DFT results

formula & symmetry & system & theory & remark & classical capture barrier from the configuration-coordinate curves (hole capture at charge 0) [eV] & Marcus capture barrier (hole capture at charge 0) [eV] \\
\hline
monoclinic hafnia & #14 & vacancy on the O sublattice complexed with an In substitutional on Hf (V_O–In_Hf), 3-fold Hf-coordinated O site, mean distance 2.08 Å, total magnetic moment 0 μB for q = +1 and 1 μB for q = 0 & HSE & one charge is never the lowest (negative U); the host also self-traps holes; such barriers missed their lab check, and real ones can be far lower & 1.24 & 1.03 \\